Nb6VPt (I4/mmm); vdW-DF3-opt1; density of states within about 0.2 eV of the Fermi level: 0.915 states/eV per atom
Zr<sub>2</sub>CoNiGe<sub>2</sub> (No. 26); HSE06; volume: 15.3 Å³ per atom
beta-TaNO (No. 14), Se replacing Ta (Se<sub>Ta</sub>), 1 out of 8; r2SCAN; net spin moment of the cell: 1 μB; largest spin moment on one atom: 0.484 μB
rock-salt indium phosphide (No. 225), Ir replacing In (Ir<sub>In</sub>), dopant: Ir, 12.5%; r2SCAN; lattice constant a: 5.448 Å; mean distance from the doped site to its 6 nearest neighbours: 2.436 Å; change in volume per atom: -2.553 %
calcium titanate-type magnesium aluminate, Ir replacing Al (Ir<sub>Al</sub>), 1 out of 12; HSE06; computed widest gap near the Fermi level: 4.834 eV; computed gap between filled and empty levels: 4.834 eV
CdZn<sub>3</sub>S<sub>3</sub>Se (No. 156), neutral S vacancy (V<sub>S</sub>) (site 3 of 6), periodic cell with 48 atoms; r2SCAN+D4; computed widest gap near the Fermi level: 1.251 eV; computed gap between filled and empty levels: 1.251 eV
La8Zn (I4/mmm); MACE-MPA-0 (machine-learned potential); shear modulus (Hill average): 16.21 GPa; Young's modulus (Hill average): 40.51 GPa; elastic constant C11: 49.24 GPa; elastic constant C12: 8.18 GPa; elastic constant C13: 21.12 GPa; elastic constant C33: 44.02 GPa
Y<sub>3</sub>PdAg<sub>2</sub> (No. 164); r2SCAN; lattice constant a: 5.060 Å; lattice constant c: 6.214 Å